Calculated properties

r2SCAN+rVV10 predicts that a Br atom (bonded to Ti, and to 3 Rh of the surface) of intact adsorbed TiBr4 on adsorbate-free Rh(111) (adsorbate coverage of 1.01 per nm²) (remark: partly dissociated, with a bond stretched by over 18%) has an internuclear distance of the bromine-titanium bond of 2.86 Å, a shortest Br(adsorbate)–Rh(surface) bond length of 2.58 Å, a d_max(Br–Rh_surf) of 3.01 Å and a perpendicular height above the outermost heavy atom of the adsorbate-free substrate of 2.2 Å.